Calculations on K2TlUS4 (P2/m) with r²SCAN+rVV10 yield an E$_{form}$ of -1.39 eV/atom.